Formula; System; Method; Remark; Result
HfO2:Ce (Pca2₁, Ce on 12.5% of cation sites); (111) film with ε_xx = ε_yy = +2% in the film plane, one Hf28Ce4O64 SQS supercell, homogeneous reversal via space group Pbcm, O atoms traversing the cation planes; r2SCAN+rVV10; -; "volume per cation site at the transition state 34.28 Å^3; calculated energy gap (at the transition state) 2.11 eV"
Si2N2O; N recoil, sinoite structure, axes c < b < a, PKA bonded to 3 Si, 200-atom supercell, 0 K, recoil about 3° off the line of one of its bonds, towards that neighbour, 3° from the nearest bond direction, 167° from the c axis, impact parameter 0.1 Å to the Si atom 1.7 Å ahead; r2SCAN molecular dynamics; "this method missed its lab check in oxides; a lower window of damage may have been missed; from the kinematics of one head-on collision with a free atom"; "minimum incident H ion energy to transfer the threshold displacement energy (any surviving defect) 283 eV; minimum incident He ion energy to transfer the threshold displacement energy (any surviving defect) 102 eV; minimum incident B ion energy to transfer the threshold displacement energy (any surviving defect) 72.0 eV; minimum incident F ion energy to transfer the threshold displacement energy (any surviving defect) 72.5 eV; minimum incident Ar ion energy to transfer the threshold displacement energy (any surviving defect) 92.1 eV; minimum incident As ion energy to transfer the threshold displacement energy (any surviving defect) 133 eV"
NH2OH-induced Hf-O bond rupture in the Hf(OH)3-OHf(OH)3 cluster model of HfO2 in aqueous media with the reagent's O as the donor atom; extra explicit waters: 3, etchant: 1 M, path: new group binds to the metal first; PBE0-D3(BJ)/SMD//B3LYP-D4; "this method missed its lab check; the metal has fewer neighbors than in many solids, so may react far more easily than its film; the metal may hold too few waters; ωB97M-V's barriers on metals are below measured ones; forms with a further bridge, which can be much lower, were left out"; "activation free energy at 25 °C (largest rise from the reactants or any earlier minimum) 46.8 kJ/mol; log10(k_Eyring/s⁻¹) per bond at 25 °C with 1 mol/L etchant 4.6"
a Si vacancy with added 3 H near the interface of amorphous SiO2 on amorphous InGaZnO4; 1.8 Å into the amorphous SiO2 from interface 1; r2SCAN; "one site in one model; includes a wider rearrangement of the stack; not checked against measurements"; "total detachment energy of 3 H to free atoms at unchanged charge state +2 12.44 eV; total detachment energy of 3 H to free atoms at unchanged charge state +1 12.66 eV; total detachment energy of 3 H to free atoms at unchanged charge state 0 13.08 eV; total binding energy with respect to 3 isolated H atoms (positive = stable), Fermi level at the a-InGaZnO4 valence band edge 12.70 eV"